Calculated properties

crystal & space group & method & density of states at the Fermi level [per eV per atom] \\
\hline
Sc-Mg-Pd-Zn compound Sc$_{2}$MgPd$_{4}$Zn & R$\bar{3}$m & r2SCAN & 0.57 \\
GaSnSe (gallium tin selenide) & R$\bar{3}$m & r2SCAN+rVV10 & 0.20 \\
CaTa$_{4}$S$_{8}$ (calcium tantalum sulfide) & P6$_{3}$/mmc & r2SCAN & 0.28 \\
ScTiCu$_{4}$ZnGa & P4/mmm & r2SCAN & 0.40 \\
Ba5SrCa2 & Cmcm & r2SCAN & 0.92 \\
Ti2VC2 & C2/m & r2SCAN & 0.37 \\
LaMgPdZn2 & Imm2 & r2SCAN & 0.60 \\
Ba$_{4}$Y$_{2}$Cu$_{5}$FeO$_{14}$ & Cmmm & r2SCAN+U & 0.17 \\
Ba-Au-Ga compound Ba$_{5}$Au$_{2}$Ga & I4/mcm & r2SCAN & 0.81 \\
Ca$_{2}$ZnGe$_{3}$ (calcium zinc germanide) & P6$_{3}$/mmc & r2SCAN & 0.11 \\
Ti2Pt9Au & P4/mmm & r2SCAN & 0.70 \\
Hf-Ir-Al compound HfIr$_{3}$Al$_{2}$ & P4/mmm & r2SCAN & 0.23 \\
C40 NbSi2 & P6422 & r2SCAN & 0.34 \\
Mg3Ag2Zn & P4/mmm & r2SCAN & 0.28 \\
CuFe(PO$_{4}$)$_{2}$ & P1 & r2SCAN+U & 0.14 \\
Ta3Si & Pnma & r2SCAN & 0.37 \\